Compound  Space group  System  Method  Remark  Result
ScBiO4  Cmmm  -  DFT-LDA  doubtful: the gap is so narrow that the bands may be inverted  mh* (harmonic average over directions) 1.566 m0
Mg5SeS2Te2  Imm2  -  PET-MAD-S 1.6 (machine-learned potential)  -  average volume per atom 27.4 A^3/atom
CdMg3S2Te2  Pm  -  DFT-LDA  -  calculated band gap 0.99 eV
AgCuScAlS4  I-4  -  r2SCAN+D3(BJ)  -  enthalpy of formation -1.17 eV atom⁻¹
Al2Ga2SbAs3  Pmm2  +0.75% biaxial strain in the (001) plane  DD-RSH-CAM  -  calculated band gap 1.24 eV
Y2Sc3N5  C2/m  -  HSE  -  enthalpy of formation -1.93 eV atom⁻¹
SrPtSe6  P-1  -  TASK  doubtful  electron band mass 0.30 m0
Sr2MgTeO6  C2/m  fixed Sr2PdTeO6 cell  LC-ωPBE+SOC  -  calculated smallest valence-to-conduction band gap at the same k-point 9.426 eV
Cd3Zn3Se2Te4  Cm  fixed Cd3Zn3S2Te4 cell  GGA-PBEsol  -  calculated band gap 0.36 eV
CaLaAgGa  F-43m  -  HSE  -  average volume per atom 26.6 A^3/atom
Na2AsPS4  P1  uniaxial strain ε = +1% along [001]  r²SCAN  -  static relative permittivity 7.4
VPb2I6  C2/m  fixed VSn2I6 cell  r2SCAN+rVV10  -  lowest q = 0 optical phonon frequency ν_opt (minus sign if imaginary) 15.01 cm⁻¹